Simulation summary

rhombohedral In1 P1 S1 Zn1 (No. 160), substitutional Mg impurity at the In site (Mg_In), at the chemical potential limit most favorable to the defect by r2SCAN with HSE06 band edges -> formation energy in the 0 charge state with the Fermi level at the valence band maximum 1.64 eV, formation energy in the -1 charge state with the Fermi level at the valence band maximum 1.69 eV
tilasite (CaMg(AsO₄)F), interstitial H atom (Hᵢ), at the chemical potential limit most favorable to the defect by r2SCAN with HSE06 band edges -> formation energy in the +1 charge state with the Fermi level at the valence band maximum -2.33 eV, formation energy in the 0 charge state with the Fermi level at the valence band maximum 2.54 eV, formation energy in the -1 charge state with the Fermi level at the valence band maximum 6.41 eV
tetragonal Ni1 Pt3 Si4 Y2 (No. 115), neutral vacancy on the Ni sublattice (V_Ni), Ni-rich chemical potentials by r2SCAN -> E_f (unrelaxed) 1.31 eV, ΔM_tot 0.0 Bohr magnetons
ZnIn2Se2S2 (P1), Mg on In's site, site 1a at 0.5 0.49 0.0 by r2SCAN+rVV10 with HSE06 band edges (remark: further charges may be stable) -> acceptor ionization energy (0/−1) 0.45 eV, (0/−1) level's depth below the conduction band minimum 1.73 eV
tetragonal B1 N3 Sr3 (No. 123), vacancy on the Sr sublattice (V_Sr), Wyckoff position 2h (0.5, 0.5, 0.29) by r2SCAN with HSE06 band edges -> acceptor ionization energy (0/−1) 0.03 eV, (0/−1) level's depth below the conduction band minimum 1.30 eV, (−1/−2) level relative to the valence band maximum 0.12 eV, (−1/−2) level's depth below the conduction band minimum 1.21 eV
monoclinic Al2 Ga1 N3 (No. 8), Ga-on-Al antisite defect (Ga_Al), under growth conditions most conducive to the defect, on the 2a site at (0.39, 0, 0.28) by r2SCAN with HSE06 band edges -> ΔHf (EF = E_VBM + Eg/2) 0.05 eV
double perovskite Ba₂InSbO₆, (110) facet, terminated by 2 O over Ba₂InSbO₂, from the bulk band edges by HSE06 -> EA 4.54 eV
orthorhombic ordered Hg₀.₅Zn₀.₅S (No. 26), (110) facet, terminated by HgZnS₂ over HgZnS₂, from the bulk band edges by r2SCAN -> ionization potential (IP) 5.96 eV
BiNi2SnO6 (R3), (0001) surface, ending in Bi over 3 O by r2SCAN -> E_vac − EF 3.86 eV
zinc-blende GaP (F-43m), Mg on Ga's site next to Si on Ga's site by HSE06 -> association energy (Fermi level at the valence band maximum, positive means attraction) 0.38 eV, association energy (Fermi level in the middle of the gap, positive means attraction) 0.38 eV, association energy (Fermi level at the conduction band minimum, positive means attraction) 0.38 eV, association energy (neutral defects, positive means attraction) 2.62 eV
cubic Ba₂AlNbO₆ (barium aluminum niobate) (No. 225), vacancy on the O sublattice (V_O), at the chemical potential limit most favorable to the defect by r2SCAN with HSE06 band edges -> formation energy in the +2 charge state with the Fermi level at the valence band maximum -4.82 eV, formation energy in the +1 charge state with the Fermi level at the valence band maximum -1.60 eV, formation energy in the 0 charge state with the Fermi level at the valence band maximum 2.29 eV, formation energy in the -1 charge state with the Fermi level at the valence band maximum 6.53 eV
monoclinic Mg2 O8 Pt3 (No. 12), vacancy on the O sublattice (V_O), 4i site at (0.1, 0, 0.36) by r2SCAN with HSE06 band edges (remark: further charges may be stable) -> acceptor ionization energy (0/−1) 2.19 eV, (0/−1) level's depth below the conduction band minimum 0.85 eV
monoclinic Ag3 P2 S8 Y1 (No. 15) by r2SCAN -> energy above the hull (EAH) 0.0 meV/atom, E_coh per atom 3.76 eV/atom, calculated density 3.89 g/cm^3
CsKMo3O10 (P-1), (010) surface, ending in K over O by r2SCAN -> surface energy σ 0.27 J/m2
bulk 2H-tungsten disulfide, Mnᵢ diffusion, neutral, unpaired electrons: 3 by r2SCAN (remark: In r2SCAN, at the highest saddle, 1.0 electrons are in levels that lie above the host's conduction edge or under 0.15 eV below it, so they may be the host's, and the defect may not hold this charge there) -> (0 0 1) in-plane migration barrier 0.45 eV
monoclinic Mg1 N5 O2 P3 Sr1 (No. 14), substitutional Li impurity at the Mg site (Li_Mg), at the chemical potential limit most favorable to the defect by r2SCAN with HSE06 band edges (remark: further charges may be stable) -> formation energy in the 0 charge state with the Fermi level at the valence band maximum 1.87 eV, formation energy in the -1 charge state with the Fermi level at the valence band maximum 2.85 eV
Ca2SeS (R-3m), (10-17) surface, ending in half a plane of Se over Ca, from the bulk band edges by r2SCAN -> ionization potential (IP) 5.43 eV
tetragonal Al4 Co1 Ge2 Sc2 (No. 139), (001) facet, terminated by Sc over Ge by r2SCAN -> outward displacement of the outermost Sc atoms relative to the slab centre -0.15 angstrom
tetragonal ordered Mg₀.₂Cd₀.₈Se (No. 82), Se-on-Cd antisite defect (Se_Cd) by r2SCAN+rVV10 with HSE06 band edges -> (−1/−2) level relative to the valence band maximum 1.76 eV, (−1/−2) level's depth below the conduction band minimum 0.18 eV
AlTaO4 (I41md), O vacancy, site 8b at 0 0.2 0.25, in the growth that favours it most by r2SCAN with HSE06 band edges (remark: further charges may be stable) -> formation energy in the +2 charge state with the Fermi level at the valence band maximum -4.45 eV, formation energy in the +1 charge state with the Fermi level at the valence band maximum -1.08 eV, formation energy in the 0 charge state with the Fermi level at the valence band maximum 2.86 eV
β-potassium tetrafluoroargentate(II), (102̄) facet, terminated by K over F and F by r2SCAN -> surface energy σ 0.21 J/m2
rhombohedral MgSnO₃ (magnesium metastannate) (No. 161), substitutional Li impurity at the Mg site (Li_Mg), at the chemical potential limit most favorable to the defect by r2SCAN with HSE06 band edges (remark: further charges may be stable) -> formation energy in the +1 charge state with the Fermi level at the valence band maximum 2.73 eV, formation energy in the 0 charge state with the Fermi level at the valence band maximum 1.91 eV, formation energy in the -1 charge state with the Fermi level at the valence band maximum 3.33 eV
monoclinic O6 Sc3 Y1 (No. 11), interstitial H atom (Hᵢ) by r2SCAN with HSE06 band edges -> (+1/−1) level relative to the valence band maximum 3.48 eV, (+1/−1) level's depth below the conduction band minimum 0.79 eV
Ti2Ni2AlBi (I-42d), Ni vacancy by r2SCAN with HSE06 band edges -> unpaired electron count at charge +1 1, unpaired electron count at charge 0 0.00
orthorhombic Ba1 S3 Sn1 (No. 62), Ba-on-Sn antisite defect (Ba_Sn) by r2SCAN+rVV10 with HSE06 band edges (remark: further charges may be stable) -> (−1/−2) level relative to the valence band maximum 1.00 eV, (−1/−2) level's depth below the conduction band minimum 0.68 eV
spinel FeRh₂S₄, (100) facet, terminated by 2 S over 2 Rh and, on the other side, terminated by Fe over 2 S by r2SCAN -> surface energy averaged over both terminations 0.90 J/m2, mean tensile surface stress τ (in-plane average) -0.2 N/m
monoclinic Br6 Fe1 Pd1 (No. 12) by r2SCAN+U+rVV10 -> net moment μ_net of the free-standing layer 4 μB per formula unit, monolayer thickness t (top to bottom atomic plane) 3.48 angstrom, stacking period per layer in the parent crystal 5.49 angstrom, closest atomic contact between neighboring layers 3.74 angstrom
cubic Ni7 Pt1 (No. 225), (100) facet, terminated by Ni₃Pt over 4 Ni by r2SCAN -> E_vac − EF 5.10 eV
LaRhS3 (Pnma), (101) surface, ending in S over La, from the bulk band edges by r2SCAN -> EA 4.47 eV
zincblende boron nitride, Brᵢ diffusion, -1 charge state by r2SCAN (remark: this method missed its lab check) -> migration energy for three-dimensional diffusion 4.20 eV
cubic Ga1 Ir2 Mn1 (No. 225), (100) facet, terminated by half a layer of MnGa over 2 Ir by r2SCAN -> tensile surface stress τ averaged over in-plane directions 3.7 N/m
rhombohedral Al1 B6 O18 Sr6 Y1 (No. 148), substitutional Co impurity at the Y site (Co_Y), at the chemical potential limit most favorable to the defect by r2SCAN with HSE06 band edges (remark: further charges may be stable) -> ΔHf (EF = E_VBM + Eg/2) -0.35 eV